First-principles data

Na2PtCl6 (space group Fm-3m) / HSE06 under pressure (with r2SCAN+rVV10's cells and pressures) / HSE06 bandgap deformation potential dE_g/dlnV 2.07 eV / volume deformation potential aV of the smallest direct HSE06 gap 2.07 eV